formula; theory; remark; migration barrier [eV]
diffusion of the Si vacancy in bulk tetragonal MoSi2; RPBE; the same calculation in r2SCAN missed its lab check; 0.53